Simulation summary

With transition-state theory on r²SCAN+rVV10, we obtain for the etch step (*O)SiF3 + HCl(g) → *OH + SiClF3(g) (HCl breaking the last Si-O back bond) on α-cristobalite SiO2(101) with 4.9 single silanols per nm² (1.63 nm² cell) (remark: this method missed its lab check on barriers) a log10 of the reaction rate per free site in s⁻¹ from the gas phase at 1 Torr and 25 °C of -12.0, a log10 of the reaction rate per free site in s⁻¹ from the gas phase at 1 Torr and 250 °C of -6.0, a log10 of the reaction rate per free site in s⁻¹ from the gas phase at 1 Torr and 600 °C of -2.8, a common logarithm of the rate coefficient in s⁻¹ for crossing the barrier from the adsorbed state at 25 °C of -8.9, a common logarithm of the rate coefficient in s⁻¹ for crossing the barrier from the adsorbed state at 250 °C of 0.0 and a common logarithm of the rate coefficient in s⁻¹ for crossing the barrier from the adsorbed state at 600 °C of 4.6. With transition-state theory on RPBE//r²SCAN+rVV10, we obtain for the etch step CF4(g) → CF3 (on 1 Cu) + F (on 3 Cu) (CF4 breaking its C-F bond) on bare Cu(111) (0.88 nm² cell) (remark: not checked against measurements) a log10 of the reaction rate per free site (s⁻¹) from the gas at 1 Torr and 25 °C of -32.1, a log10 of the reaction rate per free site (s⁻¹) from the gas at 1 Torr and 250 °C of -16.4 and a log10 of the reaction rate per free site (s⁻¹) from the gas at 1 Torr and 600 °C of -7.9.